Computed values

Formula	Symmetry	Case	Functional	Remark	Diffusion barrier in the (001) plane without zero-point correction [eV]	Diffusion barrier in the (001) plane with r2SCAN zero-point correction [eV]
tantalum heminitride (Ta2N)	P-31m, trigonal	interstitial Cl diffusion, in its equilibrium configuration Cl kicks out a host N atom and occupies its site	PBEsol on rescaled r²SCAN geometries	not checked against measurements; the lowest interstitial has a host atom off its site, which may take a high barrier to reach; the small cell strains the saddle, raising its energy; reaching this path from the most stable site may cost more	0.73	0.72